| compound | space group | system | functional | remark | result |
|---|---|---|---|---|---|
| H-type La2Si2O7 | P-1 | La vacancy, site 2i at 0.24 0.72 0.35 | HSE06 | further charges may be stable | charge-state transition level (2+/1+) referenced to the VBM 0.84 eV; charge-state transition level (2+/1+) under the CBM 6.04 eV; charge-state transition level (1+/0) referenced to the VBM 1.56 eV; charge-state transition level (1+/0) under the CBM 5.32 eV; charge-state transition level (0/3-) referenced to the VBM 1.69 eV; charge-state transition level (0/3-) under the CBM 5.19 eV |
| Ti2Ir2BiAs | Pm | N on As's site, site 1a at 0.99 0 0.51 | HSE06 | - | charge-state transition level (2-/3-) referenced to the VBM 0.71 eV; charge-state transition level (2-/3-) under the CBM 0.53 eV |